Calculated properties

| crystal | space group | theory | result |
|---|---|---|---|
| rhombohedral MnFe2Ni | R-3m, rhombohedral | HISS | magnetic moment per atom 2.78 μ_B/atom |
| tetragonal Cs2KZrOCl5 | I4mm, tetragonal | evGW0@PBEsol | calculated minimum direct band gap 7.000 eV |